DFT results

Within r²SCAN, one H trapped in an O vacancy in amorphous InGaZnO4 (charge 0, H coordinated by Ga at 1.74 Å and Zn at 1.79 Å, nearest-neighbour O of H at 2.45 Å) (remark: a learned potential made the glass) is found to have a net atomic charge of H from Bader analysis of -0.51 e.
Within r²SCAN, interstitial hydrogen (H_{i}) diffusion in orthorhombic NiSi (space group No. 62) (at the highest-energy saddle point for 3D diffusion, H coordinated by 1 Ni and 3 Si) is found to have a partial charge on hydrogen from Bader analysis of -0.45 e and a V_Bader(H) of 3.7 Å3.